Crystal & Space group & Theory & Nearest neighbours (Pd–As) [Å] & Nearest neighbours (Pd–Sn) [Å] & Nearest neighbours (Sr–As) [Å] \\
\hline
SrPd$_2$SnAs & P4/nmm, no. 129 & r²SCAN & 2.56 & 2.66 & 3.31 \\